crystal  symmetry  case  functional  remark  result  measured
SiSn  Ama2  -  PBEsol  -  lattice constant a 4.216 Å; lattice constant b 11.99 Å; lattice constant c 8.508 Å; density 4.533 g/cm³; mean distance to the nearest neighbour 2.488 Å  -
B4N3P  P-6m2  -  GFN1-xTB (tight binding)  doubtful: it relaxed to a cell whose proportions differ from the given one's by over 8%  volume 10 Å³/atom  -
tetragonal PbTiO3  P4mm  -  rev-vdW-DF2  doubtful  lattice constant c 4.208 Å  a = 3.899, c = 4.153 Å (tetragonal perovskite, 298 K)
Sc3AlN4  R-3m  -  PBEsol  -  shear modulus (Hill average) 157.9 GPa; Young's modulus (Hill average) 382.8 GPa; elastic constant C11 443.6 GPa; elastic constant C12 122.1 GPa; elastic constant C13 98.20 GPa; elastic constant C33 471.9 GPa  -
orthorhombic NbWMo2Se8  Pmm2  +1.5% biaxial strain parallel to (010)  PBE+D3(BJ)  doubtful  density of states within about 0.4 eV of the Fermi level 0.272 states/eV per atom  -
In2BAlN4  I-4  +1% biaxial strain in the (001) plane  PBEsol  -  lattice constant a 4.610 Å; lattice constant c 8.426 Å; density 5.999 g/cm³; mean distance to the nearest neighbour 1.787 Å; shortest distance from In to its first shell of neighbours 2.152 Å; longest distance from In to its first shell of neighbours 2.206 Å  -
MoTe2  -  ultrathin sheet, +1% in-plane biaxial strain  HSE06  -  ionization potential 5.3 eV  -
WMo  R-3m  -  PBE+rVV10L  -  density of states within about 0.4 eV of the Fermi level 0.563 states/eV per atom  -